DFT results

Calculations on a (100)-oriented BaMgAgGe₂ surface (space group I4̄m2) (6.8 Å thin film) with r2SCAN yield a work function of 3.5 eV. With r2SCAN, we obtain for neutral S on the Te site (next to 6 Bi) in Ge₂Bi₂S₂Te₃ (space group R3m) (relative to the pure elements, supercell of 36 atoms) (remark: doubtful: it includes the strain energy of another functional's geometry) a formation energy of -0.4 eV. With r2SCAN, we obtain for the (11-20) surface of Ga4AlN2P3 (space group R3m) (7.2 Å film) an ionization energy of 5.6 eV. With r2SCAN, we obtain for a (100)-oriented MgY₂Ga₂ surface (space group P4/mbm) (11.0 Å thin film) a density of states within about 0.2 eV of the Fermi level of 0.731 states/eV per atom.